* PtCd$_2$Ag$_2$ (space group Cm): PET-OMAD-S (machine-learned potential) atomic volume 17.2 Å^3/atom
* MgCd3S3Se (space group Pmmm): PBEsol atomic volume 19.9 Å^3/atom